Computed values

crystal  symmetry  system  theory  remark  result
wurtzite gallium nitride  #186  vacancy–As defect pair (VN–AsN), μ_tot(q = +3) = 0 μB, μ_tot(q = +2) = 1 μB, q = +2 in a metastable atomic configuration  DD-r²SCAN + one-dimensional multiphonon theory with HSE06 coupling  one charge is never the lowest (negative U); from an extrapolated curve; other routes probably dominate; such values missed their lab check badly, and real capture can be far faster  σ_n(T = 300 K) for direct multiphonon capture of an electron at a defect of charge +3 4.8e-24 cm²
Hf0.5Zr0.5O2 (polar orthorhombic Pca2₁) doped with Sr on 3.12% of the cation sublattice and charge-balanced by vacancies on 1.56% of O sites  -  (001) film, +3% biaxial strain, one Zr16Hf15SrO63 SQS, lowest-barrier unconstrained switching path found, 32 f.u.  DFT-LDA  not checked against measurements; the path passes a structure below both polar states; its saddle is one of uniform reversal  ferroelectric switching barrier 13.2 meV per formula unit
a free-standing (111) film of 6 cation layers cut from cubic (fluorite, Fm-3m) CeO2  -  1×2 cell, bare, doped with 1 Hf for Ce per 102 Å² cell, dopants in the outermost cation layer  r²SCAN on r²SCAN+rVV10 geometries  not checked against measurements  solution energy (taking up monoclinic HfO2 and giving off fluorite CeO2) 0.937 eV per Hf; vacuum-level offset of the doped film minus that of the undoped film (dopant-side face relative to the opposite face) 0.03 eV
OH-terminated α-cristobalite SiO2(101) with 4.9 single Si-OH groups per nm²  -  band of the O-H stretch of OH bonded to Hf and O (one mode per cell) at the reacting site after the step O-HfCl3* + H2O2 → O-HfCl2(OOH)* + HCl (earlier: HfCl4 binds at O-H and loses Cl as HCl), 1.6 nm² per periodic cell  r²SCAN+rVV10  such values missed their lab check in r2SCAN+rVV10; the product may have lower forms  harmonic frequency 3651 cm-1; fundamental frequency in the Morse oscillator model 3459 cm-1; harmonic frequency of the deuterated isotopologue (D replacing H) 2660 cm-1
otherwise bare InP(110)  -  reaction CH3* + H* → CH4(g) (recombinative desorption) at two top atoms that face each other across a trough (In-CH3 and P-H), in-plane supercell area 1.47 nm²  RPBE//r²SCAN+rVV10  not checked against measurements  net reaction energy to the desorbed, separated products -0.88 eV; reaction energy to the adsorbed products, before desorption -0.75 eV; desorption energy of the gaseous product -0.12 eV
cubic ordered AlSb0.125As0.875  #216  Al-site Ba (BaAl), ordered alloy, 16e, As×4 at 2.48 Å on average  DD-RSH-CAM  a charge may not be stable; this method missed its lab check  highest stable defect charge state 1 e; lowest stable charge state -1 e
reaction Ru(CH3)Cp(CO)2* → Ru(cyclo[CCHCHCHCH])(CH3)(CO)2* + H* on Ru(0001) precovered with 10.1 O per nm²  -  slab cell with a surface area of 1.59 nm²  harmonic transition-state theory on optB88-vdW//rev-vdW-DF2  the same calculation in rev-vdW-DF2 missed its lab check on clean surfaces' barriers; may be too fast, as any rise to the separated fragments isn't counted  200 °C forward rate constant, log10(k/s⁻¹) 4.0; 300 °C forward rate constant, log10(k/s⁻¹) 6.0; 400 °C forward rate constant, log10(k/s⁻¹) 7.4
the transition state of the gas-phase protolysis HfFI3 + HI → HfI4 + HF  -  singlet path  ωB97X-D3(BJ)  -  imag. freq. (abs. value) 703 cm-1; sum of Hirshfeld atomic charges Σq over the fragment from reactant 1 -0.08 e
rhombohedral LaAlO3  R-3c  Mg on Al's site, net spin 2 μB at charge +1 and 1 μB at charge 0  HISS  this method missed its lab check  E(+/0) - E_VBM 0.57 eV; E_CBM - E(+/0) 5.59 eV
ZrSiO4  I41/amd  N on O's site next to a vacancy of O, charge 0, spin 1/2, about Cs symmetry, nucleus: O with 1 Si at 1.63 Å and 2 Zr at 2.16 to 2.24 Å, 3.54 Å from the atom with the most spin, mean of 2 alike  PBEsol on HSE06 geometries  this charge is never the stable one  ¹⁷O Fermi contact term -4.70 MHz; uniaxial hyperfine constant b of the oxygen-17 nucleus (A∥ = a + 2b) -2.43 MHz; eQV_zz/h at the ¹⁷O nucleus -2.29 MHz; net spin within the atom's Voronoi cell 0.030 electrons
cubic ordered Mg0.25Zn0.75Se  #215  Zn-site Ti (TiZn), ordered compound, μ_i set to the pure elements  r²SCAN with HSE06 band edges  not checked against measurements  formation energy ΔE_f with the Fermi level at the center of the bandgap -0.28 eV; favoured charge state with the Fermi energy at the middle of the band gap 1 e
4H-silicon carbide  #186  Si-site Pt (PtSi), 4H polytype, charge -2, spin 1, on the hexagonal site of Si, about C3v symmetry, nucleus: C with 3 Si at 1.80 to 1.81 Å and 1 Pt at 2.13 Å, 2.13 Å from the atom with the most spin  HSE06 hybrid DFT  the ground state is unsure  isotropic HFCC for ¹³C -5.09 MHz; ¹³C anisotropic hyperfine parameter b (A∥ = a + 2b) -0.58 MHz; net spin within the atom's Voronoi cell 0.043 electrons; s-projected spin magnetization within the atom's PAW sphere -0.001 electrons; integrated p spin density inside the atomic PAW sphere 0.007 electrons
the aqueous cleavage of the Si-N bond of Si(NH2)F2-NHSiH3 (a cluster model of silicon nitride) by HO2⁻ (keeping its O-O bond)  -  3 further explicit waters, etchant at 1 mol/L, associative path  LC-ωPBE-D3(BJ)/SMD//B3LYP-D4  this method missed its lab check  ΔG of the reactant complex vs. separated reactants (25 °C) 14.3 kJ mol⁻¹; G_rel of the 1st TS (forming Si–O bond, 25 °C, zero at separated reactants) 34.8 kJ mol⁻¹; ΔG(INT1, adduct) at 25 °C relative to separated reactants -20.0 kJ mol⁻¹; TS2 free energy referenced to the free reactants (H-transfer step, T = 25 °C) -4.8 kJ mol⁻¹; ΔG of the second intermediate vs. separated reactants (adduct, 25 °C) -13.2 kJ mol⁻¹; G(TS3) − G(separated reactants) at 25 °C for forming the Si–O bond with 2 H transfers 8.9 kJ mol⁻¹
amorphous Ga-Zn oxide (Ga:Zn = 1:1)  -  O atom (bonded to 2 Ga and 2 Zn; to 2 Ga and 1 Zn without the defect; 2.56 Å from the defect) at interstitial H (charge -1; as H on metal; nearest metals Ga at 1.5 Å, Zn at 2.8 Å, Zn at 2.9 Å, Ga at 3.1 Å and Ga at 3.2 Å)  LAK on r²SCAN geometries  such values missed their lab check; a learned potential made the glass; usually not the lowest form at this charge  ¹⁷O quadrupolar coupling constant C_Q -2.22 MHz
gas-phase dissociative ionization e⁻ + CoCp(CO)(SMe2) → Co(CO)(SMe2) + Cp⁺ + 2 e⁻  -  -  B2GP-PLYP-D3(BJ)//ωB97X-D3(BJ)  not checked against measurements; the double hybrid and the other functionals disagree; a ground state's spin is unsure; spin-contaminated; an electronic state is unsure  thermochemical threshold E_th(0 K) 12.89 eV
amorphous In-Ga-Zn oxide (In:Ga:Zn = 2:1:2)  -  O atom (bonded to 3 In; 3.18 Å from the defect) at an O vacancy (charge 0; the missing O was bonded to 2 Ga and 1 Zn; nearest metals Ga at 1.3 Å, Zn at 1.9 Å, Ga at 2.7 Å, Zn at 2.8 Å and In at 3.4 Å)  r2SCAN meta-GGA  such values missed their lab check; a learned potential made the glass; includes a lasting rearrangement of the glass  ¹⁷O quadrupolar coupling constant C_Q 4.52 MHz; electric field gradient asymmetry parameter 0.40
HF-induced Sn–O bond scission in SnF3-OSi(OH)3 (a cluster representing tin silicate) in water  -  3 additional explicit water molecules, 1 M etchant, pathway in which the metal first binds the incoming group  ωB97M-V/C-PCM//B3LYP-D4  this method missed its lab check; includes the metal's uptake of water; the metal may hold too few waters; forms with a further bridge, which can be much lower, were left out  ΔG of the product complex vs. separated reactants (25 °C) -128.4 kJ mol⁻¹
the aqueous cleavage of the Si-N bond of Si(NH2)3-N(SiH3)2 (a cluster model of silicon nitride) by H2O2 (keeping its O-O bond)  -  3 further explicit waters, etchant at 1 mol/L, associative path  LC-ωPBE-D3(BJ)/SMD//B3LYP-D4  this method missed its lab check; the change with temperature is unreliable; probably overstates the barrier, as another protonated group would leave first; rough, as its top isn't a saddle; ωB97M-V's Si-N barriers are far below those from measured etch rates  lg(k/s⁻¹) per bond from Eyring theory at 80 °C and c(etchant) = 1 mol/L 0.4
hydroxylated wurtzite ZnO(0001), with 5.6 bridging OH per nm²  -  surface O atom (bonded to H and 2 Zn; accepting an H bond from O; 0.2 Å above the adsorbate-free surface's top heavy atom; one of 2 alike) beside reacted GaEt3 (split into C4H10Ga (on O) and C2H5 (on Zn)), coverage 0.92 per nm²  r²SCAN ΔSCF on r²SCAN+rVV10 geometries  its lab check passed, but had no case like this; the slab has an unscreened polarization field; the slab's own field lowers the top's lines by roughly 0.2 eV against the substrate's; other products may be lower  O 1s core ionization energy (relative to the vacuum level of the surface with no adsorbate, calibrated using one experimental peak) 534.48 eV; ΔE_B(O 1s) relative to the substrate line 1.21 eV; initial-state part of BE(O 1s) − BE(substrate O 1s) 0.20 eV
cubic ordered Ga0.25Al0.75P  #215  Al-site Sr (SrAl), ordered compound, μ_i set to the pure elements  r²SCAN with HSE06 band edges  not converged with the cell's size; not checked against measurements  formation energy ΔE_f with the Fermi level at the center of the bandgap 2.00 eV; favoured charge state with the Fermi energy at the middle of the band gap -1 e
gas-phase ligand exchange between MoCl4 and GeH4 to form MoHCl3 and GeH3Cl  -  -  transition-state theory with Eckart tunneling on PW6B95-D3(BJ)//ωB97X-D3(BJ)  not checked against measurements  log10 rate constant (cm3 molecule-1 s-1, 100 °C, high-P limit) -27.4; log10 rate constant (cm3 molecule-1 s-1, 200 °C, high-P limit) -24.3; log10 rate constant (cm3 molecule-1 s-1, 300 °C, high-P limit) -22.2; log10 rate constant (cm3 molecule-1 s-1, 400 °C, high-P limit) -20.8
unsupported 6-cation-layer (001) slab cleaved from ferroelectric o-HfO2 (Pca21)  -  bulk P ∥ c, 3 H2O/face taken up in a 26 Å² cell, P+ and P− faces as cut  r²SCAN on r²SCAN+rVV10 geometries  not checked against measurements; the film left that phase as it relaxed, and what it became depends on the search  surface excess energy per unit area relative to the parent crystal and gaseous H2O at 0 K, averaged over both sides -0.540 J/m²; E_rel w.r.t. monoclinic P21/c bulk and H2O(g) at 0 K -85.4 meV per cation
TiN(111)/t-ZrO2(100)/TiN(111) capacitor (P42/nmc film, N-terminated electrodes) under short-circuit boundary conditions  -  d = 8 cation planes, strain-clamped to the polar phase, pseudocubic (pc) setting, in-plane 4-fold axis along the polar phase's long axis, rock-salt TiN coherently strained to it, sharp single-domain model  LDA on r²SCAN+rVV10 geometries  not checked against measurements; an electrode reconstructed  magnitude of the out-of-plane electric field in the film 0.0 MV/cm
β-gallium oxide  -  Cl–Ca defect pair (ClO–CaGa), lowest-energy structure taken separately for each charge  HSE06 hybrid DFT  not checked against measurements  trace of the relaxation volume tensor for q = +2, E_F at the VBM 20.1 Å^3; relaxation volume in charge state +2 with the Fermi level at the conduction band minimum 35.0 Å^3
intermediate in the aqueous cleavage of the Si-H bond of Si(SiH3)F2-H (a cluster model of silicon) by HF with H3O⁺  -  3 further explicit waters, etchant at 1 mol/L, its parts already together, associative path; at this point: adduct  ωB97M-V/SMD//B3LYP-D4  -  Wiberg bond index (WBI) for the Si-H bond to the departing group 0.87; intrinsic atomic orbital partial charge on the central silicon atom 1.35 e; IAO charge on the leaving H -0.21 e
C substituting for O, with H added, near the a-HfO2/a-InGaZnO4 interface  -  in the amorphous InGaZnO4, 6.1 Å away from interface 1  HISS  one site in one model; includes a wider rearrangement of the stack; an unsure charge correction; its depth differs with its charge; not checked against measurements  detachment energy of hydrogen as a free atom, with the charge state staying at +4 0.18 eV
low-density a-InGaZnO4 (ρ = 4.75 g/cm³)  -  O atom (neighbours Ga at 1.85 Å (which has 5 O), Ga at 1.85 Å (4 O), Zn at 2.08 Å (4 O)), melt-quench model no. 6, without defects, 1 eV smearing, energy calibration from the experimental ZnO peak position  r²SCAN with a full core hole  such values missed their lab check; a learned potential made the glass  oxygen K-edge XAS onset (0.25 Mb cross-section threshold) 532.33 eV; O K-edge absorption centroid position in the 528–548 eV window 538.74 eV; photon energy of the 1st of 2 absorption maxima at the oxygen K edge 534.7 eV; photon energy of O K-edge absorption peak 2 of 2 545.5 eV
bare (110)-oriented NiAl surface  -  ordered monolayer of the carboxylic acid C13H26O2 (R-COOH → RCOO* + ½ H2, R = dodecyl), Γ = 3.46 molecules nm⁻², 2/cell  r²SCAN+rVV10 on rev-vdW-DF2 geometries  this kind of calculation missed its lab check; such changes were mostly too negative  change in work function after coating (Δφ) -1.71 eV
In2O3 in the amorphous state  -  O atom (neighbours In at 2.13 Å (which has 5 O), In at 2.16 Å (5 O), In at 2.18 Å (6 O), In at 2.28 Å (5 O); 2.53 Å from the defect) at an O vacancy holding one H (charge +1; as H on metal; the missing O was bonded to 4 In; nearest metals In at 2.0 Å, In at 2.1 Å, In at 2.2 Å, In at 2.9 Å and In at 3.5 Å)  r²SCAN ΔSCF  not checked against measurements; a learned potential made the glass; without the cell's charged background, about 0.2 eV higher per unit of positive charge  O 1s core-level shift (CLS) from the mean O binding energy in the pristine film 0.31 eV
(001)-oriented polar orthorhombic Hf0.5Zr0.5O2 (space group Pca2_1) between short-circuited (110)-oriented molybdenum electrodes  -  8 cation planes thick, ordered alloy, bcc Mo strained to fit the film, abrupt single-domain model, polarization counted from cubic fluorite, with Ti in place of all the outermost cations at its top interface, polarized toward the top interface  RPBE on r²SCAN+rVV10 geometries  the same calculation in HSE06 missed its lab check  φ_Bn at the interface where P points from the film into the electrode 1.98 eV
hexagonal niobium disilicide  #180  Cu diffusing interstitially  r2SCAN meta-GGA  -  net atomic charge of Cu from Bader analysis, lowest-energy state -1.61 e; m_Cu, lowest-energy state 0 μ_B; relaxation volume Ω_rel of the lowest-energy state 16.3 Å^3; shortest Cu-Si distance in the lowest-energy state 2.12 Å; shortest Cu-Nb distance in the lowest-energy state 2.68 Å
the reaction Zr(CH3O)(MeCp)2(CH3)* → Zr(cyclo[C(CH3)CHCCHCH])(CH3O)(MeCp)(CH3)* + H* on Al-terminated D023-ZrAl3(110)  -  -  harmonic transition-state theory on RPBE//rev-vdW-DF2  -  base-10 logarithm of the per-site reverse rate constant in s⁻¹ at 300 °C and unit coverages 1.2; reactive sticking coefficient at 300 °C (log10) -17.6